First-principles data

Formula	System	Functional	Remark	O 1s binding energy shift in the initial-state approximation, relative to the O mean in the pristine film [eV]	Initial-state chemical shift of the O 1s XPS binding energy from the same atom's defect-free value [eV]
amorphous form of InGaZnO4	O atom (bonded to 2 In, 1 Ga and 1 Zn; 2.65 Å from the defect) at interstitial H (charge +1; as a hydroxyl; nearest metals Zn at 2.5 Å, Zn at 2.5 Å, In at 2.6 Å, In at 2.8 Å and In at 3.1 Å)	r²SCAN	not checked against measurements; a learned potential made the glass; includes a lasting rearrangement of the glass; without the cell's charged background, about 0.2 eV higher per unit of positive charge; with the core hole its sign may differ	0.24	0.05